Simulation summary

BaCu in R-3m
functional: r2SCAN
remark: doubtful
mean Fermi velocity ⟨v_F⟩: 3.590 10⁵ m/s
intraband plasma frequency ω_p (isotropic average): 2.613 eV
basal-plane Drude plasma energy ħω_p: 2.600 eV

MoTi4C5 in I4/m
functional: GFN1-xTB (tight binding)
volume per atom: 9.9 Å^3/atom

Mo3Si4Ge2 in C2
functional: PBEsol
Hill-averaged shear modulus G_H: 143.2 GPa
aggregate Young's modulus Y (VRH): 348.9 GPa
Γ-point frequency of the computational cell's topmost phonon branch: 398.9 1/cm
enthalpy of mixing ΔH_mix from the P6222 end members MoSi2 and MoGe2: 23.59 meV/atom
ν (Hill average): 0.218
polycrystalline longitudinal sound velocity: 7.369 km/s

PtPd in Pmmn
functional: HSE06
volume per atom: 15.0 Å^3/atom

PtGeS in P213
functional: PET-MAD-S 1.6 (machine-learned potential)
volume per atom: 17.3 Å^3/atom

CdGaAsS in R3m
functional: LDA
theoretical band gap E_g: 0.55 eV

SrGeP in P4/nmm
functional: HSE06
remark: doubtful: the cell is unstable against strain in DFT
elastic stiffness coefficient c11: 69.99 GPa
elastic stiffness coefficient c12: 47.67 GPa
elastic stiffness coefficient c13: 10.81 GPa
elastic stiffness coefficient c33: 125.1 GPa
elastic stiffness coefficient c44: -50.71 GPa

L12 CrPd3 in Pm-3m, -1.5% uniaxial strain along [001], other dimensions held
functional: LDA
magnetic moment per atom: 0.00 μB per atom

Co2AlSi2 in P-3m1, +1.5% biaxial strain in the (10-10) plane, other dimensions held
functional: PBEsol
lowest ω_opt(Γ) (< 0 if imaginary): 200.6 1/cm

ZnTl2SnAs4 in I-42m
functional: PET-OMat-S (machine-learned potential)
formation energy: -0.02 eV/atom

wolframite-type scandium niobate in P2/c, -1% uniaxial strain along [001]
functional: r2SCAN+SOC
ΔE vs. the undeformed cell: 0.794 meV/atom
applied uniaxial stress (σ > 0 for tension): -2.174 GPa

B5N2P2As in Cm
functional: HISS
remark: doubtful
hole effective mass m_h* harmonically averaged over directions: 0.323 m0

In2AlNAs2 in P3m1
functional: PET-OMAD-S (machine-learned potential)
remark: without LO-TO splitting
highest Γ-point phonon frequency: 497 1/cm

ZrTiAu in I4mm
functional: HSE06
lowest ω_opt(Γ) (< 0 if imaginary): 110.6 1/cm

SrGe2Bi in P4/mmm
functional: PET-MAD-S 1.6 (machine-learned potential)
remark: without LO-TO splitting
highest Γ-point phonon frequency: 156 1/cm

VRuCoSi3 in R3m
functional: TM
density of electronic states g(E) within roughly 0.2 eV on either side of the Fermi level: 0.672 states/eV per atom